Relaxed structures from a DFT study of interstitial Ar at the perfect screw dislocation in Si (Fd-3m)

They can include metastable forms and reference structures, such as a clean host or a free molecule. Learned potentials proposed many of the starting structures, and made any amorphous part.

The defect in the dipole's cell (ArSi576), relaxed in r2SCAN:
577
Lattice="20.3435 -18.8596 1.9249 19.8426 18.8596 -1.9245 0 0 15.3992" pbc="T T T"
Si 28.885 9.817 -0.908
Si 13.282 8.968 -0.708
Si 26.644 9.091 -0.707
Si 13.275 6.611 -0.637
Si 15.508 9.755 -0.559
Si 24.411 13.014 -0.564
Si 17.759 5.868 -0.465
Si 24.424 5.929 -0.513
Si 19.971 9.033 -0.498
Si 22.191 9.843 -0.528
Si 15.514 12.11 -0.536
Si 22.191 12.201 -0.486
Si 17.73 12.92 -0.468
Si 19.975 6.678 -0.448
Si 17.72 15.274 -0.351
Si 17.784 3.515 -0.321
Si 19.927 16.096 -0.309
Si 13.567 -0.456 0.049
Si 15.73 0.36 -0.03
Si 19.873 18.446 -0.043
Si 5.61 0.443 0.082
Si 28.564 0.574 0.168
Si 24.625 -3.52 0.372
Si 13.504 -2.815 0.365
Si 5.488 2.787 0.359
Si 26.84 -2.707 0.484
Si 33.853 -0.643 0.534
Si 34.44 3.401 0.451
Si 7.719 3.513 0.605
Si 11.305 -6.022 0.737
Si 11.319 -3.703 0.653
Si 7.71 5.889 0.697
Si 29.15 -6.681 0.799
Si 31.751 0.289 0.791
Si 32.169 2.651 0.832
Si 30.003 6.66 0.938
Si 9.925 6.662 1.038
Si 9.926 9.028 0.952
Si 30.015 9.022 0.97
Si 9.053 -6.683 1.069
Si 31.392 -5.976 1.095
Si 31.414 -3.638 1.107
Si 27.74 6.02 1.209
Si 12.16 9.781 1.171
Si 33.651 -2.874 1.26
Si 12.199 2.677 1.345
Si 27.716 3.705 1.283
Si 14.404 5.844 1.335
Si 25.541 9.856 1.264
Si 25.545 12.218 1.312
Si 14.357 12.988 1.332
Si 6.767 -2.66 1.386
Si 16.629 6.636 1.434
Si 23.317 6.706 1.422
Si 16.627 8.991 1.378
Si 23.316 9.063 1.38
Si 18.846 9.801 1.423
Si 4.549 -3.484 1.502
Si 25.544 2.786 1.545
Si 14.419 3.486 1.487
Si 21.099 5.897 1.485
Si 18.842 12.156 1.456
Si 21.059 12.964 1.459
Si 10.286 -0.549 1.604
Si 35.859 0.326 1.594
Si 18.909 2.725 1.636
Si 21.118 3.541 1.622
Si 21.035 15.318 1.592
Si 25.458 0.423 1.846
Si 23.3 -0.39 1.922
Si 2.214 0.414 1.911
Si 12.404 0.354 1.882
Si 18.98 0.376 1.905
Si 16.775 -0.439 1.954
Si 6.684 -0.336 2.031
Si 19.18 -16.136 2.183
Si 21.382 -15.305 2.203
Si 21.276 -3.553 2.201
Si 16.83 -2.793 2.187
Si 23.486 -2.732 2.242
Si 21.35 -12.952 2.341
Si 19.081 -6.718 2.34
Si 21.301 -5.908 2.344
Si 14.619 -3.597 2.295
Si 35.67 2.667 2.257
Si 4.362 3.577 2.286
Si 16.85 -12.256 2.397
Si 23.568 -12.146 2.408
Si 16.859 -9.89 2.44
Si 23.568 -9.788 2.437
Si 19.084 -9.077 2.388
Si 14.629 -5.953 2.431
Si 14.617 -13.075 2.509
Si 25.8 -6.619 2.492
Si 28.062 -3.465 2.506
Si 10.156 -2.772 2.518
Si 25.79 -8.976 2.564
Si 12.414 -6.749 2.649
Si 28.674 0.594 2.614
Si 12.406 -9.098 2.655
Si 28.039 -5.84 2.658
Si 8.812 2.872 2.651
Si 31.089 3.542 2.807
Si 31.123 5.89 2.832
Si 30.706 -0.427 2.898
Si 8.716 0.566 2.933
Si 28.888 9.831 2.943
Si 30.324 -2.763 2.965
Si 11.056 5.857 3.031
Si 32.503 -6.721 3.072
Si 7.935 -5.864 3.055
Si 28.849 2.866 3.126
Si 13.273 9.01 3.141
Si 7.95 -3.495 3.162
Ar 33.656 0.51 3.23
Si 11.058 3.489 3.176
Si 13.279 6.644 3.215
Si 26.653 6.72 3.198
Si 26.657 9.077 3.17
Si 34.682 -3.477 3.343
Si 24.433 5.926 3.345
Si 19.972 9.026 3.344
Si 15.494 9.808 3.262
Si 22.192 9.834 3.316
Si 15.48 12.179 3.272
Si 24.411 13.001 3.27
Si 17.756 5.855 3.376
Si 19.974 6.67 3.395
Si 22.192 12.191 3.355
Si 17.71 12.95 3.374
Si 36.922 -2.774 3.493
Si 3.399 -2.717 3.48
Si 15.559 2.693 3.468
Si 17.776 3.501 3.521
Si 24.447 3.571 3.473
Si 17.683 15.307 3.495
Si 19.899 16.109 3.539
Si 22.238 2.758 3.568
Si 36.799 -0.427 3.675
Si 26.766 -0.347 3.707
Si 3.252 -0.378 3.822
Si 15.601 0.351 3.827
Si 22.278 0.409 3.841
Si 39.03 0.379 3.808
Si 19.806 18.459 3.801
Si 13.377 -0.464 3.93
Si 20.093 -0.414 3.86
Si 5.414 0.44 3.901
Si 22.496 -16.096 4.106
Si 18.033 -15.356 4.143
Si 17.952 -3.58 4.125
Si 20.163 -2.766 4.099
Si 24.656 -3.489 4.219
Si 13.491 -2.808 4.212
Si 5.473 2.798 4.211
Si 17.996 -13.001 4.295
Si 24.689 -12.927 4.335
Si 20.218 -12.187 4.275
Si 20.217 -9.83 4.313
Si 22.442 -9.021 4.347
Si 15.753 -6.738 4.343
Si 22.442 -6.662 4.291
Si 17.97 -5.936 4.259
Si 26.886 -2.667 4.319
Si 34.427 3.427 4.324
Si 15.75 -9.096 4.382
Si 24.668 -5.849 4.377
Si 13.517 -12.252 4.486
Si 26.911 -12.139 4.5
Si 13.532 -9.897 4.534
Si 26.915 -9.781 4.506
Si 11.26 -3.529 4.465
Si 7.657 3.691 4.49
Si 11.266 -5.904 4.571
Si 7.669 6.012 4.561
Si 29.142 -9.017 4.742
Si 29.147 -6.651 4.657
Si 32.085 2.755 4.759
Si 30 6.689 4.805
Si 9.927 9.044 4.798
Si 30.007 9.042 4.826
Si 9.05 -6.666 4.923
Si 9.92 6.682 4.88
Si 31.379 -5.915 4.954
Si 31.387 -3.562 4.986
Si 31.491 0.43 5.008
Si 12.149 9.819 5.027
Si 27.791 5.886 5.081
Si 25.529 9.876 5.107
Si 6.779 -2.695 5.202
Si 12.209 2.648 5.22
Si 27.792 3.506 5.187
Si 14.404 5.833 5.175
Si 16.624 8.999 5.194
Si 23.314 9.061 5.227
Si 25.534 12.228 5.16
Si 14.376 12.938 5.208
Si 4.558 -3.503 5.333
Si 33.574 -2.735 5.334
Si 14.427 3.469 5.336
Si 21.095 5.898 5.329
Si 16.627 6.639 5.265
Si 23.311 6.704 5.269
Si 18.847 9.803 5.259
Si 18.844 12.161 5.284
Si 21.066 12.969 5.294
Si 25.565 2.786 5.408
Si 21.047 15.327 5.42
Si 8.697 0.534 5.45
Si 18.905 2.723 5.478
Si 21.113 3.544 5.465
Si 6.581 -0.371 5.729
Si 18.962 0.373 5.728
Si 25.7 0.444 5.664
Si 35.698 0.357 5.73
Si 16.774 -0.444 5.754
Si 23.471 -0.378 5.76
Si 2.18 0.415 5.791
Si 12.298 0.322 5.874
Si 19.152 -16.134 6.034
Si 16.825 -2.793 6.024
Si 33.48 -0.424 6.007
Si 21.367 -15.319 6.051
Si 14.615 -3.601 6.138
Si 21.298 -3.538 6.054
Si 23.52 -2.722 6.096
Si 4.353 3.575 6.139
Si 21.348 -12.962 6.186
Si 16.852 -12.247 6.249
Si 19.089 -9.067 6.239
Si 19.091 -6.707 6.193
Si 21.313 -5.896 6.194
Si 35.643 2.694 6.153
Si 23.57 -12.152 6.257
Si 16.863 -9.881 6.291
Si 23.569 -9.794 6.285
Si 25.799 -6.633 6.343
Si 14.631 -5.955 6.27
Si 14.617 -13.058 6.372
Si 25.798 -9 6.409
Si 28.03 -3.449 6.382
Si 8.821 2.758 6.356
Si 12.402 -9.09 6.478
Si 12.407 -6.734 6.45
Si 28.027 -5.828 6.519
Si 10.168 -2.884 6.509
Si 31.054 3.623 6.715
Si 31.109 5.956 6.712
Si 10.268 -0.578 6.782
Si 28.883 9.829 6.801
Si 32.487 -6.671 6.942
Si 7.92 -5.862 6.912
Si 30.275 -2.758 6.872
Si 11.038 5.85 6.869
Si 7.922 -3.498 7.037
Si 30.489 -0.416 7.01
Si 11.027 3.481 6.995
Si 13.272 6.621 7.048
Si 26.642 6.733 6.998
Si 13.276 8.982 6.968
Si 26.649 9.082 6.991
Si 15.509 9.753 7.104
Si 15.517 12.103 7.111
Si 24.416 13.012 7.123
Si 34.702 -3.561 7.249
Si 28.862 2.809 7.183
Si 17.761 5.865 7.214
Si 24.43 5.926 7.188
Si 19.977 6.676 7.24
Si 19.975 9.031 7.185
Si 22.195 9.841 7.16
Si 22.196 12.199 7.197
Si 17.73 12.923 7.216
Si 3.42 -2.718 7.31
Si 15.575 2.698 7.32
Si 24.44 3.571 7.324
Si 17.722 15.279 7.332
Si 36.918 -2.778 7.37
Si 22.23 2.761 7.409
Si 17.785 3.513 7.364
Si 19.93 16.098 7.377
Si 36.826 -0.429 7.622
Si 22.289 0.408 7.633
Si 19.867 18.451 7.607
Si 13.567 -0.458 7.744
Si 3.377 -0.374 7.655
Si 20.081 -0.41 7.68
Si 26.68 -0.357 7.722
Si 15.728 0.357 7.663
Si 39.031 0.383 7.681
Si 5.602 0.443 7.768
Si 20.159 -2.76 7.941
Si 22.483 -16.092 7.962
Si 18.017 -15.352 7.996
Si 17.946 -3.57 7.969
Si 32.463 0.333 8.032
Si 18.001 -12.998 8.142
Si 20.221 -12.187 8.119
Si 22.44 -6.666 8.142
Si 17.968 -5.926 8.107
Si 24.651 -3.5 8.084
Si 13.504 -2.816 8.062
Si 28.755 0.605 8.139
Si 5.484 2.786 8.054
Si 24.687 -12.928 8.193
Si 20.22 -9.831 8.16
Si 15.752 -9.084 8.233
Si 22.442 -9.022 8.194
Si 15.749 -6.728 8.192
Si 24.663 -5.859 8.229
Si 26.873 -2.684 8.224
Si 34.517 3.486 8.157
Si 13.517 -12.218 8.348
Si 7.715 3.511 8.301
Si 26.903 -12.123 8.396
Si 13.524 -9.857 8.383
Si 26.91 -9.77 8.384
Si 11.306 -6.022 8.437
Si 11.32 -3.703 8.351
Si 32.299 2.694 8.416
Si 7.707 5.885 8.393
Si 29.151 -6.65 8.511
Si 29.145 -9.019 8.596
Si 9.924 9.017 8.645
Si 9.922 6.653 8.733
Si 29.992 6.72 8.682
Si 30.01 9.067 8.698
Si 9.052 -6.675 8.772
Si 31.363 -5.864 8.843
Si 31.358 -3.477 8.927
Si 27.738 6.041 8.93
Si 12.158 9.762 8.857
Si 12.2 2.675 9.04
Si 27.71 3.726 9.028
Si 14.406 5.839 9.018
Si 16.638 8.969 9.042
Si 25.537 9.861 8.956
Si 25.542 12.223 9.006
Si 14.413 12.839 9.032
Si 6.774 -2.665 9.075
Si 16.634 6.622 9.113
Si 23.311 6.711 9.116
Si 23.312 9.067 9.076
Si 18.853 9.788 9.106
Si 18.857 12.141 9.13
Si 21.07 12.957 9.143
Si 4.556 -3.485 9.185
Si 33.606 -2.791 9.216
Si 14.42 3.482 9.176
Si 21.094 5.901 9.178
Si 10.291 -0.551 9.301
Si 18.902 2.731 9.329
Si 25.542 2.802 9.267
Si 21.111 3.545 9.313
Si 21.056 15.311 9.27
Si 16.77 -0.437 9.646
Si 23.331 -0.381 9.619
Si 2.209 0.417 9.577
Si 12.407 0.352 9.579
Si 18.972 0.38 9.59
Si 25.497 0.439 9.552
Si 35.76 0.362 9.626
Si 6.694 -0.338 9.71
Si 19.145 -16.128 9.887
Si 21.358 -15.31 9.903
Si 21.278 -3.544 9.901
Si 16.831 -2.79 9.882
Si 23.488 -2.724 9.943
Si 33.586 -0.487 9.864
Si 21.34 -12.955 10.037
Si 19.089 -6.705 10.039
Si 21.308 -5.897 10.043
Si 14.62 -3.594 9.992
Si 35.658 2.702 10.015
Si 4.357 3.573 9.981
Si 16.882 -12.222 10.098
Si 23.561 -12.15 10.106
Si 16.876 -9.864 10.14
Si 23.564 -9.792 10.135
Si 19.097 -9.061 10.087
Si 14.633 -5.948 10.13
Si 14.659 -13.016 10.216
Si 25.793 -6.624 10.199
Si 10.157 -2.772 10.218
Si 25.785 -8.981 10.266
Si 28.05 -3.481 10.264
Si 8.813 2.869 10.346
Si 12.411 -9.086 10.361
Si 12.417 -6.739 10.35
Si 28.031 -5.854 10.378
Si 31.156 3.478 10.452
Si 31.15 5.85 10.51
Si 8.72 0.564 10.624
Si 28.785 0.608 10.62
Si 11.056 5.845 10.726
Si 28.882 9.849 10.664
Si 32.513 -6.744 10.758
Si 7.933 -5.86 10.759
Si 13.285 8.973 10.822
Si 7.948 -3.492 10.862
Si 30.26 -2.739 10.898
Si 28.878 2.912 10.865
Si 11.06 3.481 10.873
Si 13.283 6.619 10.904
Si 26.631 6.754 10.897
Si 26.645 9.103 10.871
Si 34.778 -3.687 11.047
Si 24.418 5.941 11.046
Si 19.968 9.027 11.041
Si 15.525 9.719 10.954
Si 22.188 9.836 11.014
Si 15.547 12.054 10.954
Si 24.409 13.002 10.968
Si 17.751 5.862 11.075
Si 19.97 6.671 11.092
Si 22.189 12.193 11.054
Si 17.748 12.901 11.062
Si 36.966 -2.81 11.2
Si 3.416 -2.721 11.164
Si 15.555 2.697 11.164
Si 17.771 3.507 11.218
Si 24.42 3.586 11.174
Si 17.751 15.253 11.173
Si 19.951 16.09 11.228
Si 22.216 2.768 11.264
Si 36.988 -0.45 11.418
Si 26.746 -0.337 11.44
Si 3.275 -0.38 11.482
Si 20.071 -0.41 11.544
Si 15.6 0.354 11.523
Si 22.249 0.416 11.512
Si 39.165 0.379 11.511
Si 19.945 18.444 11.476
Si 13.377 -0.462 11.629
Si 5.431 0.437 11.576
Si 22.49 -16.097 11.799
Si 17.946 -3.577 11.823
Si 20.154 -2.761 11.794
Si 18.031 -15.35 11.86
Si 24.631 -3.49 11.927
Si 13.491 -2.806 11.912
Si 30.385 -0.532 11.918
Si 32.558 0.296 11.917
Si 5.476 2.794 11.902
Si 18.006 -12.994 12
Si 24.682 -12.934 12.032
Si 20.226 -12.185 11.977
Si 20.219 -9.828 12.014
Si 22.441 -9.022 12.047
Si 15.754 -6.734 12.043
Si 22.436 -6.663 11.992
Si 17.971 -5.932 11.959
Si 26.85 -2.669 12.04
Si 34.515 3.473 12.016
Si 15.756 -9.091 12.084
Si 24.658 -5.852 12.081
Si 13.535 -12.243 12.192
Si 26.906 -12.152 12.197
Si 13.536 -9.89 12.238
Si 26.908 -9.798 12.205
Si 11.26 -3.525 12.166
Si 7.658 3.684 12.187
Si 11.265 -5.899 12.275
Si 32.306 2.648 12.293
Si 7.666 6.001 12.259
Si 29.138 -9.05 12.442
Si 29.149 -6.692 12.361
Si 30.01 6.645 12.488
Si 9.927 9.014 12.497
Si 30.015 9.013 12.522
Si 9.046 -6.652 12.636
Si 9.918 6.659 12.58
Si 31.403 -6.025 12.672
Si 31.439 -3.703 12.734
Si 12.166 9.735 12.723
Si 27.77 5.928 12.771
Si 25.518 9.889 12.812
Si 6.778 -2.694 12.903
Si 12.21 2.648 12.922
Si 27.757 3.571 12.862
Si 14.404 5.831 12.88
Si 16.629 8.987 12.922
Si 23.304 9.07 12.932
Si 25.526 12.239 12.866
Si 14.441 12.766 12.875
Si 4.558 -3.501 13.032
Si 33.695 -2.984 12.975
Si 14.428 3.468 13.039
Si 21.085 5.904 13.033
Si 16.63 6.63 12.981
Si 23.3 6.713 12.973
Si 18.851 9.793 12.969
Si 18.853 12.148 12.999
Si 21.07 12.964 13.004
Si 8.694 0.532 13.147
Si 25.542 2.793 13.095
Si 21.056 15.32 13.135
Si 18.893 2.73 13.18
Si 21.1 3.55 13.167
Si 25.593 0.441 13.33
Si 6.574 -0.37 13.426
Si 23.394 -0.38 13.438
Si 35.946 0.321 13.375
Si 18.955 0.378 13.425
Si 16.769 -0.44 13.454
Si 2.275 0.416 13.475
Si 33.885 -0.726 13.557
Si 12.299 0.322 13.576
Si 19.167 -16.137 13.741
Si 16.822 -2.791 13.725
Si 21.377 -15.318 13.754
Si 14.613 -3.601 13.839
Si 21.277 -3.541 13.752
Si 23.487 -2.722 13.794
Si 4.367 3.575 13.837
Si 21.351 -12.964 13.889
Si 19.095 -9.061 13.941
Si 19.088 -6.705 13.894
Si 21.306 -5.897 13.894
Si 35.654 2.642 13.855
Si 16.878 -12.226 13.954
Si 23.57 -12.159 13.958
Si 16.874 -9.867 13.995
Si 23.562 -9.804 13.985
Si 25.783 -6.66 14.04
Si 14.629 -5.956 13.972
Si 14.656 -13.027 14.076
Si 25.789 -9.021 14.109
Si 28.006 -3.513 14.06
Si 8.82 2.755 14.056
Si 12.401 -9.093 14.18
Si 12.405 -6.735 14.152
Si 28.009 -5.878 14.213
Si 10.165 -2.882 14.212
Si 31.103 3.431 14.327
Si 30.271 -0.558 14.439
Si 31.125 5.817 14.358
Si 10.266 -0.576 14.483
Si 32.531 -6.787 14.628
Si 7.914 -5.852 14.62
Si 30.254 -2.889 14.566
Si 11.039 5.847 14.575
Si 7.917 -3.489 14.745
Si 11.027 3.479 14.699
Si 26.632 6.748 14.697
Si 28.837 2.799 14.785
Si 34.818 -3.787 14.872
Si 36.985 -2.846 15.03
Si 3.427 -2.722 15.019
Si 15.574 2.702 15.028
Si 24.428 3.572 15.017
Si 22.219 2.762 15.106
Si 37.107 -0.486 15.204
Si 22.261 0.409 15.334
Si 39.225 0.383 15.347
Si 3.392 -0.379 15.378
Si 20.062 -0.412 15.381
Si 26.508 -0.405 15.355
Si 20.149 -2.763 15.644
Si 22.503 -16.094 15.659
Si 18.023 -15.371 15.709
Si 17.938 -3.575 15.672
Si 18 -13.012 15.85
Si 20.22 -12.196 15.824
Si 22.429 -6.677 15.841
Si 17.961 -5.932 15.809
Si 24.69 -12.93 15.893
Si 20.215 -9.84 15.862
Si 15.743 -9.096 15.934
Si 22.437 -9.032 15.896
Si 15.742 -6.737 15.894
Si 24.65 -5.875 15.924
Si 13.507 -12.247 16.038
Si 26.904 -12.13 16.097
Si 13.514 -9.879 16.083
Si 26.907 -9.782 16.083
Si 29.143 -9.04 16.293
